crystal & case & functional & remark & result \\
\hline
HCOOH* dissociation to CHOH* and O* on Ir(211) with 1.6 preadsorbed methylcyclopentadienyl groups per nm² & periodic surface cell of 1.82 square nanometres & r2SCAN+rVV10//rev-vdW-DF2 & the same calculation in rev-vdW-DF2 missed its lab check on clean surfaces' barriers & forward activation barrier from the adsorbed reactant 0.61 eV; reverse E_a relative to isolated adsorbed products 1.33 eV \\
loss of H from Rh(acac)(CO)2* to give Rh(CH3C(O)CHC(CH2)O)(CO)2* and H* on Rh(211) precovered by Si at 4.5 per nm² & 1.78 nm² cell, acac: acetylacetonate & RPBE//rev-vdW-DF2 & - & forward activation barrier from the adsorbed reactant 0.79 eV; transition-state energy relative to the gas-phase reactant 0.06 eV; ΔΔE_TS (covered − clean, each vs. gas phase) 0.91 eV \\
CH3CH(CH3)OH(ads) → CH3C(CH3)OH(ads) + H(ads) on Mo(110) at a CH2CHCH2 precoverage of 2.7 nm⁻² & periodic surface cell of 1.12 square nanometres & rev-vdW-DF2 & this method missed its lab check on clean surfaces' barriers & forward activation barrier from the adsorbed reactant 1.16 eV; transition-state energy relative to the gas-phase reactant 0.45 eV; ΔΔE_TS (covered − clean, each vs. gas phase) 0.60 eV \\
reaction Ru(acac)3* → Ru(CH3C(O)CHC(CH2)O)(acac)2* + H* on Ru(0001) predosed with 15.7 Si per nm² & 1.59 nm² cell, acac: acetylacetonate & RPBE//rev-vdW-DF2 & the search may have missed a lower arrangement of the layer; the reactant is unbound in this method, so this means little & forward activation barrier from the adsorbed reactant 0.83 eV \\
reaction AlH3(N(CH3)3)* → AlH2(N(CH3)3)* + H* on Al/Ni-terminated NiAl(110) precovered with 3.0 (EtCp) per nm² & periodic surface cell of 1.64 square nanometres & rev-vdW-DF2 & this method missed its lab check on clean surfaces' barriers & forward activation barrier from the adsorbed reactant 0.14 eV \\
elementary reaction AlCpCl2* → AlCl2* + (Cp)* at the Al/Ru-terminated (110) face of RuAl & - & RPBE//rev-vdW-DF2 & an adsorbate's ring lies on the surface, and has nearly left its metal & forward activation barrier from the adsorbed reactant 0.35 eV \\